According to PBEsol on HSE06 geometries, interstitial H (charge +1; 1.4 Å into the Si from the interface; nearest its centre are H at 0.0 Å, Si at 1.6 Å and Si at 1.6 Å) in a stack of SiO2-covered Si(110) (remark: atoms' shifts narrowly missed their lab check; one small model of the interface) has a defect-induced initial-state Si 2p core-level shift for one atom 3.3 Å from the defect center of 0.39 eV, a defect-induced initial-state O 1s core-level shift for one atom 3.8 Å from the defect center of 0.29 eV, a mean initial-state Si 2p core-level shift (CLS) in binding energy due to the defect for 2 atoms at 3.9 Å from its centre of 0.33 eV, a defect-induced initial-state O 1s core-level shift for one atom 3.9 Å from the defect center of 0.26 eV, a defect-induced initial-state Si 2p core-level shift for one atom 4.0 Å from the defect center of 0.33 eV and an initial-state Si 2p BE shift due to the defect for the atom with the lower of 2 distinct values 4.1 Å from its center of 0.31 eV.